Q: What does optB88-vdW//rev-vdW-DF2 give for the reaction cyclo[CH(SiH3)CHCHCHCH]* → cyclo[CH(SiH2)CHCHCHCH]* + H* on Ni/Si-terminated NiSi(111) (remark: the same calculation in rev-vdW-DF2 missed its lab check; no saddle, as the path falls straight to the products)?
A: The energy of the highest point on the proposed path relative to the adsorbed reactant is 0.43 eV and the barrier along the proposed path, relative to the gas-phase reactant is -1.31 eV.